DFT (PBE) run on cobalt rhodium oxide in Fd-3m, biaxial ε_∥ = -0.75%, (001) plane finished: magnetic moment per atom = 0.43 μB per atom
DFT (r2SCAN) run on NiScBaF7 in C2/c finished: magnetic moment per atom = 0.20 μB per atom